Simulation summary

1. gaseous Ta(NEt2), name: (diethylamido)tantalum: binary-encounter-Bethe (BEB) theory on G0W0 levels//ωB97X-D3(BJ) (remark: not checked against measurements) total ionization cross section at an incident electron energy of 8 eV 1.21 Å², total ionization cross section at an incident electron energy of 10 eV 2.96 Å², total ionization cross section at an incident electron energy of 12 eV 4.58 Å², total ionization cross section at an incident electron energy of 15 eV 7.21 Å², total ionization cross section at an incident electron energy of 20 eV 11.8 Å², total ionization cross section at an incident electron energy of 30 eV 17.7 Å²